DFT results

At the r2SCAN level, BaTiS$_3$(10$\bar{1}$0) surface in #185 shows a surface energy of 0.37 J/m². At the r2SCAN level, Ti$_2$P(110) surface in #58 shows a surface energy of 2.21 J/m². According to AMSET (on r²SCAN's bands), Ca$_2$PbTe$_3$ in #71 (light: 638, lifetime: 1, gap: G0W0, bands: semilocal) has a mobility of electrons in the cell of 52.3 cm²/(V s) and a mobility of holes in the cell of 60.6 cm²/(V s). According to r2SCAN, Sr$_3$Y$_2$P$_4$ in #58 has a formation energy of -1.42 eV per atom. According to r²SCAN+U, CuMoF$_5$ in #15 has a bulk modulus of 49 GPa. According to r2SCAN, LiMgH$_3$ in #161 has a formation energy of -0.34 eV per atom. According to r2SCAN, Sr$_3$TaO$_5$ in #123 has a density of 5.89 g/cm³, an energy above competing phases of 193 meV/atom, a cohesive energy of 5.98 eV/atom and a states at Fermi level of 0.07 per eV per atom. At the r²SCAN+rVV10 level, CrGeV$_2$O$_6$ in #146 (remark: the magnetic order is undecided) shows a largest atomic moment of 2.36 μB and a magnetisation of 0.00 T. At the r2SCAN level, Sr3NiZn2Sb4 in P-1 shows a volume of 28.4 Å³ per atom. At the r2SCAN level, LiFeAlH$_6$ in #146 shows a density of 2.32 g/cm³, an energy above competing phases of -48 meV/atom and a cohesive energy of 2.89 eV/atom. According to r2SCAN, YNb$_2$O$_6$(010) surface in #62 has a surface energy of 1.26 J/m². At the r2SCAN level, Mo$_2$O$_3$(10$\bar{2}$) surface in #11 shows a work function of 5.41 eV.